DFT results

RhTaO4 (P2/c), Mn substituting for Rh, 1 in 4 / DFT-PBEsol / net spin moment of the cell: 4 μB / largest spin moment on one atom: 3.358 μB
zirconium molybdate (ZrMo2O8) (C2/m), Ta replacing Mo, 1 out of 8 / vdW-DF2 / net spin moment of the cell: 1 μB / largest spin moment on one atom: 0.776 μB
SrZnC2N4 (P21/m), O replacing N (site 2 of 3), 1 out of 16 / DFT (LDA) / net spin moment of the cell: 0.998 μB / largest spin moment on one atom: 0.249 μB
BaOsF6 (R-3m), Ca replacing Ba, 1 out of 4 / r2SCAN+rVV10 / net spin moment of the cell: 8 μB / largest spin moment on one atom: 1.205 μB
InGaSeTe (P63mc), Cd replacing In, 1 out of 8 / r2SCAN+rVV10 (remark: doubtful: the moment doesn't fit the electron count, so bands are partly filled on this k-mesh) / net spin moment of the cell: 0.556 μB / largest spin moment on one atom: 0.034 μB
ScGeSb3Te7 (P3m1), Zn substituting for Sb (site 3 of 3), 1 in 9 / B1WC (remark: doubtful) / net spin moment of the cell: 0.500 μB / largest spin moment on one atom: 0.099 μB
α-vanadium(V) oxide, Mn replacing vanadium, 6.25% Mn-doped / r2SCAN+rVV10 / net spin moment of the cell: 2 μB / largest spin moment on one atom: 1.646 μB
Sr3CaO4 (Cmmm), P replacing O (next to 2 Ca and 4 Sr), 1 out of 16 / DFT-PBEsol / net spin moment of the cell: 1 μB / largest spin moment on one atom: 0.514 μB
Pt4Ni3Cu9 (Amm2), neutral Pt monovacancy (next to 10 Cu and 2 Ni), 32-atom supercell / DFT-PBEsol (remark: doubtful: two programs disagree under PBEsol) / net spin moment of the cell: 0.817 μB
Zn2SiO4 (I-42d), Ni substituting for Zn, 1 in 8 / DFT-r2SCAN / net spin moment of the cell: 2 μB / largest spin moment on one atom: 1.670 μB
YSc4In3N8 (P2/m), C replacing N (next to 4 In and 2 Sc), 1 out of 16 / DFT-PBEsol (remark: doubtful) / net spin moment of the cell: 0.463 μB / largest spin moment on one atom: 0.146 μB
monoclinic wolframite scandium niobate, Au replacing Sc, 1 out of 4 / DFT (LDA) (remark: doubtful: the moment doesn't fit the electron count, so bands are partly filled on this k-mesh) / net spin moment of the cell: 1.542 μB / largest spin moment on one atom: 0.626 μB
UPdCu4 (F-43m), neutral U monovacancy, 24-atom supercell / DFT-r2SCAN (remark: doubtful: the moment doesn't fit the electron count, so bands are partly filled on this k-mesh) / net spin moment of the cell: 8.146 μB / largest spin moment on one atom: 2.164 μB
n = 3 Ruddlesden–Popper Sr4Ti3O10, Ga replacing Ti (site 2 of 2), 16.7% Ga-doped / DFT-PBEsol (remark: doubtful: the moment doesn't fit the electron count, so bands are partly filled on this k-mesh) / net spin moment of the cell: 0.684 μB / largest spin moment on one atom: 0.074 μB
Al2Te2ClI (Cm), Ti replacing Al (next to 1 Cl), 1 out of 12 / v2-sregTM / net spin moment of the cell: 0.999 μB / largest spin moment on one atom: 0.859 μB
K2NiBr5 (P4/mmm), S replacing Br (5-fold site), 1 out of 20 / DFT-HSE06 (remark: doubtful: the cells may differ in a second way, such as a distortion that only some of them made, so their differences needn't come from the stated change) / net spin moment of the cell: 4.003 μB / largest spin moment on one atom: 1.207 μB
In6P5As (Pm), Si replacing P (site 2 of 5), 1 out of 10 / DFT-r2SCAN (remark: doubtful) / net spin moment of the cell: 0.331 μB / largest spin moment on one atom: 0.067 μB
La2Hf3O9 (I23), Sc replacing Hf, 1 out of 6 / DFT-r2SCAN / net spin moment of the cell: 1 μB / largest spin moment on one atom: 0.328 μB
La4Ni3O8 (I4/mmm), Cu substituting for Ni (site 2 of 2), 1 in 6 / HISS / net spin moment of the cell: 3 μB / largest spin moment on one atom: 0.864 μB
D03 Fe3Ga (Fm-3m), Pb replacing Ga, 1 out of 8 / DFT-r2SCAN (remark: doubtful) / net spin moment of the cell: 61.31 μB
KLi2F3 (I4/mmm), neutral F monovacancy (4-fold site), 54-atom supercell / r2SCAN+D3(BJ) / net spin moment of the cell: 1 μB / largest spin moment on one atom: 0.019 μB
CaSc2MoO6 (R3), neutral Sc-on-Mo antisite, 40-atom cell / DFT (LDA) / net spin moment of the cell: 5 μB / largest spin moment on one atom: 1.190 μB
Sr2ScO3F (P4/nmm), neutral Sr monovacancy (5-fold site), 28-atom supercell / DFT-PBEsol (remark: doubtful: the moment doesn't fit the electron count, so bands are partly filled on this k-mesh) / net spin moment of the cell: 1.875 μB / largest spin moment on one atom: 0.267 μB
K2RuF2Cl4 (C2/m), neutral Ru vacancy, 36-atom cell / r2SCAN+rVV10 / net spin moment of the cell: 6 μB / largest spin moment on one atom: 1.615 μB